Task: estimate the r²SCAN+SOC result for electrons in BiInS2 in C2/m (remark: The undoped crystal's own electrons and holes change the coefficient by 10 μV/K or more up to 10²⁰ per cm³ at 300 K, up to 10²⁰ at 600 K and up to 10²¹ at 900 K, and the second set's often at heavier doping and lower temperature too. Those values, of which some even have their sign reversed, hang on the overlap, and on giving electrons and holes the same relaxation time. r2SCAN can close a real gap. HSE06 gives these bands no gap).
Answer: Seebeck coefficient α for a doping density of 1e+18/cm³ at 300 K 15 uV/K, Seebeck coefficient α for a doping density of 1e+19/cm³ at 300 K 15 uV/K, Seebeck coefficient α for a doping density of 1e+20/cm³ at 300 K 11 uV/K and Seebeck coefficient α for a doping density of 1e+21/cm³ at 300 K -39 uV/K

Q: What does r²SCAN+SOC give for electron carriers in AgAuIn2O4 in P-6m2 (remark: The undoped crystal's own electrons and holes change the coefficient by 10 μV/K or more up to 10²⁰ per cm³ at 300 K, up to 10²⁰ at 600 K and up to 10²⁰ at 900 K, and the second set's often at heavier doping and lower temperature too. Those values, of which some even have their sign reversed, hang on the overlap, and on giving electrons and holes the same relaxation time. r2SCAN can close a real gap. HSE06 gives these bands a gap of 0.59 eV)?
A: The Seebeck coefficient α for a doping density of 1e+18/cm³ at 300 K is 62 uV/K, the Seebeck coefficient α for a doping density of 1e+19/cm³ at 300 K is 53 uV/K and the Seebeck coefficient α for a doping density of 1e+20/cm³ at 300 K is -35 uV/K.

Q: What does r²SCAN+SOC give for electron carriers in monoclinic yttrium oxyhydroxide?
A: The Seebeck coefficient α for a doping density of 1e+18/cm³ at 300 K is -408 uV/K, the Seebeck coefficient α for a doping density of 1e+19/cm³ at 300 K is -217 uV/K, the Seebeck coefficient α for a doping density of 1e+20/cm³ at 300 K is -69 uV/K and the Seebeck coefficient α for a doping density of 1e+21/cm³ at 300 K is -51 uV/K.

Q: What does HSE06+SOC give for electron carriers in calcium azide in Fddd?
A: The Seebeck coefficient α for a doping density of 1e+18/cm³ at 300 K is -482 uV/K, the Seebeck coefficient α for a doping density of 1e+19/cm³ at 300 K is -287 uV/K, the Seebeck coefficient α for a doping density of 1e+20/cm³ at 300 K is -117 uV/K and the Seebeck coefficient α for a doping density of 1e+21/cm³ at 300 K is -51 uV/K.

Q: What does HSE06+SOC give for p-type transport in GeO8Sr6 in Fm-3m?
A: The Seebeck coefficient α for a doping density of 1e+18/cm³ at 300 K is 714 uV/K, the Seebeck coefficient α for a doping density of 1e+19/cm³ at 300 K is 516 uV/K, the Seebeck coefficient α for a doping density of 1e+20/cm³ at 300 K is 318 uV/K and the Seebeck coefficient α for a doping density of 1e+21/cm³ at 300 K is 123 uV/K.

Q: What does r²SCAN+SOC give for holes in HgGa4P4Se in R3m (remark: The undoped crystal's own electrons and holes change the coefficient by 10 μV/K or more up to 10¹⁸ per cm³ at 900 K, and the second set's often at heavier doping and lower temperature too. Those values hang on the gap, and on giving electrons and holes the same relaxation time. r2SCAN usually makes a gap too narrow. HSE06 gives these bands a gap of 1.53 eV)?
A: The Seebeck coefficient α for a doping density of 1e+18/cm³ at 300 K is 441 uV/K, the Seebeck coefficient α for a doping density of 1e+19/cm³ at 300 K is 246 uV/K, the Seebeck coefficient α for a doping density of 1e+20/cm³ at 300 K is 85 uV/K and the Seebeck coefficient α for a doping density of 1e+21/cm³ at 300 K is 34 uV/K.

Q: What does HSE06+SOC give for electrons in YAgMo2O8 in C2/m?
A: The Seebeck coefficient α for a doping density of 1e+18/cm³ at 300 K is -644 uV/K, the Seebeck coefficient α for a doping density of 1e+19/cm³ at 300 K is -447 uV/K, the Seebeck coefficient α for a doping density of 1e+20/cm³ at 300 K is -259 uV/K and the Seebeck coefficient α for a doping density of 1e+21/cm³ at 300 K is -102 uV/K.

Task: estimate the HSE06+SOC result for electrons in PbBPO5 in P3121.
Answer: Seebeck coefficient α for a doping density of 1e+18/cm³ at 300 K -628 uV/K, Seebeck coefficient α for a doping density of 1e+19/cm³ at 300 K -430 uV/K, Seebeck coefficient α for a doping density of 1e+20/cm³ at 300 K -235 uV/K and Seebeck coefficient α for a doping density of 1e+21/cm³ at 300 K -71 uV/K